Computed values

compound & case & theory & remark & share of the named motion in the band [%] \\
\hline
OH-terminated α-cristobalite SiO2(101) with 4.9 single Si-OH groups per nm² & band of the bend of OH bonded to Hf (2 modes per cell) at the reacting site before the step Hf-O-H* + Zr(NMe2)4 → Hf-O-Zr(NMe2)3* + HNMe2 (earlier: HfCl4 binds at O-H and loses Cl as HCl, then H2O replaces the grafted group's Cl with OH, releasing HCl (three times)), cell area 1.6 nm² & r²SCAN+rVV10 & less sure, as it couples to atoms that were held & 58 \\